Simulation summary

DFT-r2SCAN gives CrTi$_{2}$HfC$_{2}$N$_{2}$ (Cm) (Cm order with 29% unlike pairs) a calculated E$_{g}$ of 0.00 eV.
DFT (LDA) predicts that Mg$_{4}$IrPtAl$_{2}$ (P$\bar{6}$m2) has a DOS near E$_{F}$ (about ±0.2 eV) of 0.439 states/eV per atom.
AM05 gives V$_{2}$B (I4/mcm) (at 10 GPa) a DOS near E$_{F}$ (about ±0.2 eV) of 0.591 states/eV per atom.
BLYP gives PtRuGeSi (Pm) a DOS near E$_{F}$ (about ±0.2 eV) of 0.234 states/eV per atom.
DFT-r2SCAN predicts that GeO$_{2}$ (Fm$\bar{3}$m) has a formation enthalpy of -1.03 eV/atom. As measured, GeO2 (hexagonal, P3121) has a formation enthalpy of -132.58 kcal/mol (298 K, fluorine bomb calorimetry).
EAM (force field) predicts that Ti$_{3}$Mo$_{5}$ (Imm2) has a bulk modulus B of 187 GPa.
PBEsol+DMFT gives TiMnCo$_{6}$ (P4/mmm) a calculated E$_{g}$ of 0.00 eV.
DFT-PBEsol predicts that MnGa$_{2}$Al$_{6}$ (P$\bar{6}$2m) (P-62m order with 67% unlike pairs) (remark: not the ground state; doubtful) has a volume per atom of 15.1 Å³/atom.